First-principles data

HSE06 gives Se substituting for Sb (site 2 of 2) in Ga5As2Sb3 (I-4m2) (1 in 9) a calculated largest spacing between adjacent energy levels near the Fermi level of 0.550 eV and a calculated energy gap between occupied and unoccupied states of 0.000 eV.